PET-MAD (a learned potential) run on Σ5 twist (100) grain boundary in Cu with S in hole 1 and S for its roomy atom finished: grain boundary segregation energy per defect = -0.438 eV, grain boundary energy = 0.381 J/m2, excess volume per unit area = 1.26 Å
kinetic Monte Carlo on BEEF-vdW (VASP) run on O adsorbed on monolayer Pt on Ru(0001) after exposure to 300 L of O2 at 600 K finished: atomic oxygen coverage Θ = 0.00 ML
PET-MAD (a learned potential) run on O2 on Os(0001) with 3/8 ML of preadsorbed O next to the pair finished: O2 dissociation activation energy E_a = 0.00 eV, O2 dissociative chemisorption energy = -5.67 eV
a tunnelling model on HSE06 + spin-orbit coupling run on As for Si in the film (site 5, with 8 Ti and 1 Ge as neighbours) at a contact of amorphous Ti0.62(Si,Ge)0.38 on Si0.5Ge0.5, sample 1 finished: decimal logarithm of the specific contact resistivity in ohm cm² = -8.70